Calculated properties

Formula & Symmetry & Theory & Heat of formation [eV per atom] \\
\hline
Li7UO6 & R3, #146 & r2SCAN+U & -2.47 \\
AuIrTe4 & P2/m & r2SCAN+rVV10 & -0.24 \\
La3Rh4Si2 & C2/m, #12 & r2SCAN meta-GGA & -0.94 \\
Rb3NdHo2Te6 & C2/m, #12 & r2SCAN+rVV10 & -1.65 \\